Q: What does r2SCAN+rVV10 give for the reaction Ta-O + HBr → Ta-Br + H-O of one molecule with one Ta-O bond in amorphous phase of Ta2O5 (at one 1.9 Å bond selected for low transition-state and product energies, attacked Ta coordinated by 5 O, leaving O by 2 Ta, Ta–O–Ta angle 147°) (remark: barely checked against measurements; a learned potential made the glass; probably about 0.2 eV too low, to judge by coupled cluster on molecules; the search is unsure in glasses with a metal; the attacked bond doesn't fully break)?
A: The energy of the transition state with respect to the separated reactants (free molecule and glass) is 0.60 eV and the E_act with respect to the molecule's most favorable state next to the bond is 0.23 eV.

Q: What does rev-vdW-DF2 on r2SCAN+rVV10 geometries give for the reaction Hf-O + H2S → Hf-SH + H-O of one molecule with one Hf-O bond in amorphous phase of HfSiO4 (bond selected as typical, Hf–O distance 2.06 Å, first shell of 6 O for the attacked Hf and 3 Hf for the leaving O, Hf–O–Hf angles involving the bond 111°, 115°) (remark: barely checked against measurements; a learned potential made the glass; other bonds change too; probably about 0.2 eV too low, to judge by coupled cluster on molecules; the search is unsure in glasses with a metal; the attacked bond doesn't fully break)?
A: The energy of the transition state with respect to the separated reactants (free molecule and glass) is 1.61 eV and the E_act with respect to the molecule's most favorable state next to the bond is 0.67 eV.

Q: What does PBE0-D3(BJ) on r2SCAN+rVV10 geometries give for the reaction W-O + H2S → W-SH + H-O of one molecule with one W-O bond in amorphous phase of WO3 (mean of representative bonds, n = 3) (remark: barely checked against measurements; a learned potential made the glass; its cells are open ones, with large voids; probably about 0.2 eV too low, to judge by coupled cluster on molecules; the search is unsure in glasses with a metal; at some sites the attacked bond doesn't fully break; at some sites a higher saddle may lie on the way)?
A: The energy of the transition state with respect to the separated reactants (free molecule and glass) is 0.59 eV.

Q: What does r2SCAN+rVV10 give for the etch step Cl(g) → Cl (on its neighbour Si), with none of the surface's bonds parted (the first reaction of Cl• near the Si-Si back bond of (*Si)2(*SiCl)SiCl; doped with As; As in place of a subsurface Si, two bonds from the site) on dimer-reconstructed Si(100)-(2×1) surface with each dimer atom capped by one Cl (1.18 nm² surface cell) (remark: this method missed its lab check on barriers; a lower path may exist; another bond may react more easily; semilocal DFT tends to lower or remove radicals' barriers; the etchant has already bound at the start; the saddle may be that of another motion; without the halogen atom's spin-orbit coupling)?
A: The ΔETS (relative to the separated reactants) is -2.63 eV.

Q: What does PBE0-D3(BJ) on r2SCAN+rVV10 geometries give for the reaction Si-O + HBr → Si-Br + H-O of one molecule with one Si-O bond in amorphous phase of Si4O5N2 (mean of representative bonds, n = 3) (remark: barely checked against measurements; a learned potential made the glass; probably about 0.2 eV too low, to judge by coupled cluster on molecules; at some sites the attacked bond doesn't fully break)?
A: The energy of the transition state with respect to the separated reactants (free molecule and glass) is 2.14 eV and the E_act with respect to the molecule's most favorable state next to the bond is 0.82 eV.

Task: estimate the PBE0-D3(BJ) on r2SCAN+rVV10 geometries result for the reaction Ge-Se + HF → Ge-F + H-Se of one molecule with one Ge-Se bond in amorphous phase of GeSe (single reaction site picked for a low TS: breaking bond 2.55 Å, first shell of attacked Ge 2 Se, first shell of leaving Se 2 Ge, angle at leaving atom 107°) (remark: barely checked against measurements; a learned potential made the glass; probably about 0.2 eV too low, to judge by coupled cluster on molecules; the attacked bond doesn't fully break).
Answer: energy of the transition state with respect to the separated reactants (free molecule and glass) 0.43 eV and E_act with respect to the molecule's most favorable state next to the bond 0.67 eV

Q: What does r2SCAN+rVV10 give for the reaction As-As + HF → As-F + H-As of one molecule with one As-As bond in amorphous As2Se3 (at one 2.57 Å bond picked for a low transition state, with the attacked As bonded to 2 Se and 1 As, and the leaving As to 2 Se and 1 As at angles of 93° and 104° to the bond) (remark: barely checked against measurements; a learned potential made the glass; other bonds change too; probably about 0.2 eV too low, to judge by coupled cluster on molecules; the highest of 2 saddles)?
A: The energy of the transition state with respect to the separated reactants (free molecule and glass) is 0.82 eV and the E_act with respect to the molecule's most favorable state next to the bond is 1.16 eV.

Task: estimate the HSE06-D3(BJ)//r2SCAN+rVV10 result for the reaction O-H* + MgCp2 → O-Mg(C5H5)* + CpH (first ligand exchange) on hydroxylated monoclinic HfO2(-111) with 2.3 terminal OH, 2.3 bridging OH and 2.3 H2O per nm² (1.31 nm² surface cell) (remark: r2SCAN+rVV10 missed its lab check on barriers; a higher saddle may lie on the way).
Answer: energy of the transition state above the separated reactants -1.03 eV and Ea,rev (from adsorbed products) 0.81 eV